PBEsol ΔSCF on r²SCAN+rVV10 geometries predicts that a C atom (bonded to O and Co, and to 3 Ru of the surface; one of 4 alike) of intact adsorbed dicobalt hexacarbonyl tert-butylacetylene on adsorbate-free Ru (0001) facet (areal coverage of 0.63 per square nanometer) (remark: not checked against measurements; partly dissociated, with a bond stretched by over 18%) has a core-level C 1s binding-energy shift (relative to C bonded to O and Co in gaseous CCTBA, a mean over 6 such atoms, after adding the adsorbate-free surface's work function) of -2.61 eV. r²SCAN ΔSCF on r²SCAN+rVV10 geometries predicts that a C atom (bonded to 3 H and C; one of 3 alike) of intact adsorbed (2,4-dimethylpentadienyl)(ethylcyclopentadienyl)ruthenium on bare Mo(110) (coverage 0.89 per nm²) (remark: not checked against measurements; partly dissociated, with a bond stretched by over 18%; the hole is probably overscreened in this small cell; a charge-transfer final state, so the main line may lie higher) has a core-level C 1s binding-energy shift (relative to C bonded to 3 H and C in gaseous Ru(EtCp)(dmpd), C-C 1.50 Å, after adding the adsorbate-free surface's work function) of 0.03 eV and a final-state (screening) part of the C 1s shift (relative to C bonded to 3 H and C in gaseous Ru(EtCp)(dmpd), C-C 1.50 Å, after adding the adsorbate-free surface's work function) of -1.36 eV. r²SCAN ΔSCF on r²SCAN+rVV10 geometries predicts that a C atom (bonded to 2 H, N and C) of intact adsorbed BuNH2 on hydroxyl-covered anatase TiO2(001) with a terminal OH density of 4.7 × 10¹⁴ cm⁻² (areal coverage of 0.78 per square nanometer) (remark: not checked against measurements; the real surface's full reconstruction is left out; at best metastable, as a reacted form is lower) has a core-level C 1s binding-energy shift (relative to C bonded to 2 H, N and C in gaseous BuNH2) of 0.16 eV, an initial-state part of the C 1s shift (relative to C bonded to 2 H, N and C in gaseous BuNH2) of 1.42 eV and a final-state (screening) part of the C 1s shift (relative to C bonded to 2 H, N and C in gaseous BuNH2) of -1.26 eV. HSE06 ΔSCF predicts that a C atom (bonded to 1 C at 1.65 Å and 3 Si at 1.89 to 2.00 Å; 2.1 Å from the defect's centre; 1.3 Å into the 4H-SiC from the interface at the Si face (0001) of 4H-SiC) at a regular C-C bond with added 2 F (charge -2; 0.2 Å into the amorphous SiO2 from the interface at the Si face (0001) of 4H-SiC) in a stack of SiO2 on the polar planes of SiC (4H polytype, model 4) (remark: atoms' shifts narrowly missed their lab check; one small model of the interface; the passivant doesn't stay bonded at the defect) has a shift in the carbon 1s core-electron binding energy from its mean inside the pristine 4H-SiC of -0.43 eV. HSE06 ΔSCF on r²SCAN+rVV10 geometries predicts that a C atom (in a molecule with no bond to the surface; bonded to 3 H and O; one of 3 alike) of intact adsorbed SiPh(OMe)3 on α-cristobalite SiO2 (101) with a trimethylsiloxy grafting density of 2.4 nm⁻² and a surface OH density of 2.4 nm⁻² (areal coverage of 0.61 per square nanometer) (remark: not checked against measurements; one of several forms of this termination) has a C 1s CLS relative to the C bound to 3 H and O in gas-phase phenyltrimethoxysilane of -0.75 eV. r²SCAN ΔSCF on r²SCAN+rVV10 geometries gives a C atom (in C2H5O; bonded to 2 H, O and C) of reacted EtOH (split into C2H5O (on Si) and H (on C)) on non-passivated (11-20) surface of 4H-SiC (areal coverage of 0.93 per square nanometer) (remark: not checked against measurements; other products may be lower) a C 1s BE shift vs. the C bonded to C, O and 2 H in ethanol vapour of -1.23 eV, an initial-state part of the C 1s shift (relative to C bonded to 2 H, O and C in gaseous EtOH) of 0.58 eV and a final-state (screening) part of the C 1s shift (relative to C bonded to 2 H, O and C in gaseous EtOH) of -1.81 eV. PBEsol ΔSCF on r²SCAN+rVV10 geometries predicts that a C atom (bonded to 2 H and 2 C; one of 2 alike) of intact adsorbed BuOH on hydroxylated monoclinic HfO2(-111), with 2.3 terminal OH and 2.3 bridging OH per nm² (coverage 0.76 per nm²) (remark: not checked against measurements) has a core-level C 1s binding-energy shift (relative to C bonded to 2 H and 2 C in gaseous BuOH, a mean over 2 such atoms) of -0.03 eV. RPBE ΔSCF on r²SCAN+rVV10 geometries gives a C atom (in C2H5Zn; bonded to 3 H and C) of the adsorbed product of the step ZnEt2 → ZnEt* + Et* on adsorbate-free Ni (111) facet (areal coverage of 1.20 per square nanometer) (remark: not checked against measurements; the product may have lower forms; the hole is probably overscreened in this small cell; a charge-transfer final state, so the main line may lie higher) a C 1s core-level shift vs. C bonded to 3 H and C in gaseous DEZ (adsorbate-free surface work function added) of -1.07 eV. RPBE ΔSCF on r²SCAN+rVV10 geometries gives a C atom (bonded to 3 H and N; one of 8 alike) of intact adsorbed Hf(NMe2)4 on adsorbate-free W (110) facet (areal coverage of 0.88 per square nanometer) (remark: not checked against measurements; at best metastable, as a reacted form is lower; the hole is probably overscreened in this small cell; a charge-transfer final state, so the main line may lie higher) a core-level C 1s binding-energy shift (relative to C bonded to 3 H and N in gaseous Hf(NMe2)4, a mean over 8 such atoms, after adding the adsorbate-free surface's work function) of 0.24 eV. PBEsol ΔSCF on r²SCAN+rVV10 geometries gives a C atom (in C4H13N2OSn; bonded to 3 H and N; one of 4 alike) of the adsorbed product of the step O-Sn(NMe2)3* + H2O → O-Sn(NMe2)2(OH)* + HNMe2 (earlier: Sn(NMe2)4 binds at O-H and loses NMe2 as HNMe2) on hydroxylated β-Ga2O3(010) surface with 5.8 terminal and 5.8 bridging OH groups per nm² (areal coverage of 0.73 per square nanometer) (remark: not checked against measurements; the product may have lower forms) a C 1s core-level shift (CLS) referenced to C with 3 H and one N as bonded neighbors in the isolated Sn(NMe2)4 molecule of -0.17 eV. PBEsol ΔSCF on r²SCAN+rVV10 geometries predicts that a C atom (in CF2; bonded to 2 F, and to 2 Ta of the surface) of reacted CF3 (split into CF2 (on Ta) and F (on Ta)) on clean (100) facet of the cubic polymorph of TaN (distorted structure) (areal coverage of 0.65 per square nanometer) (remark: not checked against measurements; the thin slab distorts; the surface is metastable, as it has a lower form; the slab is probably too thin, so it may be 0.4 eV off; other products may be lower) has a XPS chemical shift of C 1s vs. C bonded to 4 H in CH4(g) (adsorbate-free surface work function added) of -1.27 eV. PBEsol ΔSCF on r²SCAN+rVV10 geometries gives a C atom (bonded to 2 F and 2 C; one of 4 alike) of intact adsorbed octafluorocyclobutane on clean C54-TiSi2(001) slab (areal coverage of 0.64 per square nanometer) (remark: not checked against measurements; the thin slab distorts; the surface is metastable, as it has a lower form; at best metastable, as a reacted form is lower) a core-level C 1s binding-energy shift (relative to C bonded to 2 F and 2 C in gaseous C4F8, after adding the adsorbate-free surface's work function) of -2.58 eV. HSE06 ΔSCF on r²SCAN+rVV10 geometries predicts that a C atom (in C4F5; bonded to 2 C, and to Si of the surface) of reacted hexafluorobutadiene (split into C4F5 (on Si) and F (on Si)) on 2×1-reconstructed Si(100) slab with both atoms of every dimer singly F-terminated (areal coverage of 0.85 per square nanometer) (remark: not checked against measurements; other products may be lower) has a C 1s ΔBE relative to C bonded to 2 C and F in the isolated gas-phase C4F6 molecule of -3.42 eV. PBEsol ΔSCF on r²SCAN+rVV10 geometries gives a C atom (in a molecule with no bond to the surface; bonded to 3 H and C; one of 6 alike) of intact adsorbed W(NtBu)2(NMe2)2 on NH2/NH-terminated β-Si3N4(0001) with 6.0 NH2 nm⁻² and 6.0 NH nm⁻² (areal coverage of 0.67 per square nanometer) (remark: not checked against measurements) a core-level C 1s binding-energy shift (relative to C bonded to 3 H and C in gaseous W(NtBu)2(NMe2)2) of -0.80 eV. PBEsol ΔSCF on r²SCAN+rVV10 geometries predicts that a C atom (in C2H6Pt; bonded to 3 H and Pt) of reacted Pt(MeCp)Me3 (split into C2H6Pt (on Ni and Si), C6H7 (on Ni and Si) and CH3 (on Si)) on pristine NiSi(010) in the Pnma setting with b as the smallest lattice parameter (areal coverage of 0.89 per square nanometer) (remark: not checked against measurements; the thin slab distorts; the surface is metastable, as it has a lower form; other products may be lower) has a C 1s BE shift (adsorbate-free surface WF added, ref. C bonded to 3 H and Pt in MeCpPtMe3 gas) of -1.12 eV. HSE06 ΔSCF on r²SCAN+rVV10 geometries gives a C atom (in a molecule with no bond to the surface; bonded to 3 H and C) of intact adsorbed Pt(MeCp)Me3 on hydroxylated α-Al2O3(0001) termination with 15.3 μ-OH/nm² (areal coverage of 0.73 per square nanometer) (remark: not checked against measurements) a core-level C 1s binding-energy shift (relative to C bonded to 3 H and C in gaseous Pt(MeCp)Me3) of -1.00 eV. RPBE ΔSCF on r²SCAN+rVV10 geometries gives a C atom (bonded to 3 H and C) of intact adsorbed butanal on adsorbate-free Co (0001) facet (areal coverage of 1.19 per square nanometer) (remark: not checked against measurements; the hole is probably overscreened in this small cell; a charge-transfer final state, so the main line may lie higher) a core-level C 1s binding-energy shift (relative to C bonded to 3 H and C in gaseous butanal, after adding the adsorbate-free surface's work function) of -0.50 eV. PBEsol ΔSCF on r²SCAN+rVV10 geometries gives a C atom (in C4H13N2OZr; bonded to 3 H and N; one of 4 alike) of the adsorbed product of the step O-Zr(NMe2)3* + H2O → O-Zr(NMe2)2(OH)* + HNMe2 (earlier: Zr(NMe2)4 binds at O-H and loses NMe2 as HNMe2) on OH-terminated m-ZrO2(-111) (4.5 bridging OH nm⁻²) (areal coverage of 0.75 per square nanometer) (remark: not checked against measurements; the product may have lower forms) a ΔE_B C 1s relative to Zr(NMe2)4 in the gas phase, C with 3 H and N neighbours, averaged over 8 atoms of -0.83 eV. HSE06 ΔSCF on r²SCAN+rVV10 geometries predicts that a C atom (bonded to 3 H and C; one of 2 alike) of intact adsorbed acetylacetone (enol) on adsorbate-free (100) surface of Si0.5Ge0.5 with p(2×2)-ordered tilted dimers (areal coverage of 0.82 per square nanometer) (remark: not checked against measurements; one random arrangement of the alloy) has a C 1s chemical shift relative to C bonded to 3 H and C in gas-phase Hacac, mean of 2 such atoms of -1.50 eV. HSE06 ΔSCF on r²SCAN+rVV10 geometries predicts that a C atom (in C9H17N2Zr; bonded to 3 H and N; one of 4 alike) of the adsorbed product of the step O-H* + ZrCp(NMe2)3 → O-Zr(C5H5)(NMe2)2* + HNMe2 on a-Ta2O5 (4.7 OH/nm²) (areal coverage of 0.79 per square nanometer) (remark: not checked against measurements; one small patch, and a learned potential made the glass; the surface is metastable, as it has a lower form; the product may have lower forms) has a ΔBE(C 1s) relative to C bound to 3 H and N in CpZr(NMe2)3 vapor of -0.18 eV. HSE06 ΔSCF on r²SCAN+rVV10 geometries predicts that a C atom (bonded to 3 H and N; one of 8 alike) of intact adsorbed Hf(NMe2)4 on (10-10)-oriented AlN whose outermost Al atoms each carry one NH2 and whose outermost N atoms each carry one H (areal coverage of 1.08 per square nanometer) (remark: not checked against measurements) has a core-level C 1s binding-energy shift relative to C bonded to 3 H and N in gaseous Hf(NMe2)4, a mean over 8 such atoms of -1.43 eV. r²SCAN ΔSCF on r²SCAN+rVV10 geometries gives a C atom (bonded to H and 2 C; one of 3 alike) of intact adsorbed pyridine on Ir(111) surface with a 1/4 ML (2×2) oxygen overlayer in fcc hollow sites (areal coverage of 0.98 per square nanometer) (remark: not checked against measurements; at best metastable, as a reacted form is lower) a core-level C 1s binding-energy shift (relative to C bonded to H and 2 C in gaseous pyridine, a mean over 3 such atoms, after adding the adsorbate-free surface's work function) of -0.44 eV, an initial-state part of the C 1s shift (relative to C bonded to H and 2 C in gaseous pyridine, a mean over 3 such atoms, after adding the adsorbate-free surface's work function) of 1.64 eV and a final-state (screening) part of the C 1s shift (relative to C bonded to H and 2 C in gaseous pyridine, a mean over 3 such atoms, after adding the adsorbate-free surface's work function) of -2.08 eV. RPBE ΔSCF on r²SCAN+rVV10 geometries gives a C atom (in CH3Al; bonded to 3 H and Al) of the adsorbed product of the step AlMe2* → AlMe* + Me* (earlier: AlMe3 monomer dissociates at its bond to Me) on adsorbate-free Ta (110) facet (areal coverage of 0.81 per square nanometer) (remark: not checked against measurements; the product may have lower forms; a charge-transfer final state, so the main line may lie higher) a vacuum-referenced C 1s BE shift (adsorbate-free substrate's work function added) from the vapor-phase AlMe3 value for C with bonds to 3 H and Al of -1.25 eV. PBEsol ΔSCF on r²SCAN+rVV10 geometries predicts that a C atom (in C5H7O2; bonded to O and 2 C; one of 2 alike) of reacted acetylacetone (enol) (split into C5H7O2 (on Zn) and H (on O)) on hydroxylated wurtzite ZnO(10-10), with 3.0 terminal OH, 3.0 bridging OH and 3.0 H2O per nm² (coverage 0.75 per nm²) (remark: not checked against measurements; other products may be lower; less sure, as electrons probably drifted into a level that the hole pulls down) has a C 1s CLS relative to the C bonded to O and 2 C in gas-phase acetylacetone (Hacac), with C–O bond 1.25 Å and C–C bonds 1.43 to 1.50 Å of -1.38 eV. RPBE ΔSCF on r²SCAN+rVV10 geometries gives a C atom (in C6H5CoO; bonded to O and Co, and to 2 Cu of the surface) of the adsorbed product of the step CoCp(CO)2 → Co(C5H5)(CO)* + CO* on adsorbate-free Cu (110) facet (areal coverage of 0.93 per square nanometer) (remark: not checked against measurements; the product may have lower forms) a vacuum-referenced C 1s binding-energy shift ΔE_b (adsorbate-free work function φ added) from C attached to O and Co in gaseous (η⁵-C₅H₅)Co(CO)₂ of -2.71 eV. PBEsol ΔSCF on r²SCAN+rVV10 geometries predicts that a C atom (bonded to 3 F and C; C-F 1.34 to 1.37 Å, C-C 1.49 Å) of intact adsorbed hexafluoroacetylacetone (enol) on TiN(111), with a full layer of NH in the places of the next N (coverage 1.08 per nm²) (remark: not checked against measurements; an idealized termination; a bond of the surface opens) has a core-level C 1s binding-energy shift (relative to C bonded to 3 F and C in gaseous Hhfac, 1.32, 1.34, 1.35 and 1.54 Å from its heavy neighbours, after adding the adsorbate-free surface's work function) of -3.86 eV. r²SCAN ΔSCF gives a C atom (bonded to 6 Ti at 2.08 to 2.13 Å; 3.0 Å from the defect's centre; 2.0 Å into the electrode from the electrode's outer plane) at interstitial O (4.0 Å into the electrode from the electrode's outer plane) in a stack of Ti3AlC(001)/a-HfO2/Ti3AlC(001) stack (remark: atoms' shifts narrowly missed their lab check; one small model of the interface; the stack's own moments are left out) a C 1s CLS vs. the same atom with the defect absent of 0.02 eV. PBEsol ΔSCF on r²SCAN+rVV10 geometries gives a C atom (bonded to H, 2 C and Hf; one of 5 alike) of intact adsorbed HfCp(NMe2)3 on clean (111) surface of Cu2O (areal coverage of 0.81 per square nanometer) (remark: not checked against measurements; another termination may be more stable; the surface is metastable, as it has a lower form; partly dissociated, with a bond stretched by over 18%; less sure, as electrons probably drifted into a level that the hole pulls down) a carbon 1s core-electron binding energy shift (ΔCEBE) relative to C bonded to H, 2 C and Hf in tris(dimethylamino)cyclopentadienyl hafnium vapor of 0.26 eV. PBEsol ΔSCF on r²SCAN+rVV10 geometries gives a C atom (bonded to H, O and 2 C) of intact adsorbed iPrOH on hydroxylated hexagonal La2O3(0001), with 10.0 OH per nm² (coverage 0.83 per nm²) (remark: not checked against measurements; one of several forms of this termination; the surface is metastable, as it has a lower form; a little less sure, as it converged slowly) a C 1s binding energy shift with respect to C bonded to H, O and 2 C in the free isopropanol molecule of -1.51 eV. RPBE ΔSCF on r²SCAN+rVV10 geometries gives a C atom (in C9H15Pt; bonded to H, 2 C and Pt, and to Pt of the surface) of the adsorbed product of the step Pt(MeCp)Me3 → C9H15Pt* + H* (Pt(MeCp)Me3 dissociates at a C-H bond of the ring's methyl) on Pt(111), with a quarter layer of O in fcc hollows (2×2) (coverage 0.94 per nm²) (remark: not checked against measurements; the program warned about the relaxation's electronic state; the product may have lower forms) a core-level C 1s binding-energy shift (relative to C bonded to H, 2 C and Pt in gaseous Pt(MeCp)Me3, C-C 1.43 Å, C-Pt 2.33 Å, after adding the adsorbate-free surface's work function) of -0.20 eV. HSE06 ΔSCF on r²SCAN+rVV10 geometries predicts that a C atom (in C6H16N2Zr; bonded to 2 H, N and C; one of 2 alike) of the adsorbed product of the step O-H* + O-Zr(NEtMe)3* → (O)2Zr(NEtMe)2* + HNEtMe (earlier: Zr(NEtMe)4 binds at O-H and loses NEtMe as HNEtMe) on a-InGaZnO4 (6.9 OH/nm²) (areal coverage of 0.86 per square nanometer) (remark: not checked against measurements; one small patch, and a learned potential made the glass; the surface is metastable, as it has a lower form; the product may have lower forms) has a shift in C 1s binding energy relative to C bonded to 2 H, N and C in gas-phase Zr(NEtMe)4 (TEMAZ) of -0.48 eV. HSE06 ΔSCF on r²SCAN+rVV10 geometries gives a C atom (in C2H3O2; bonded to 2 O and C) of reacted acetic acid (split into C2H3O2 (on Sn) and H (on O)) on bare rutile SnO2(110) (coverage 0.78 per nm²) (remark: not checked against measurements; other products may be lower; less sure, as electrons probably drifted into a level that the hole pulls down) a C 1s binding energy shift relative to C bonded to 2 O and C in gas-phase AcOH of 0.17 eV.